Simulation summary

With MS1, we obtain for Hf₂SnS₂Se₄ (P3m1) a me* of 0.45 m0.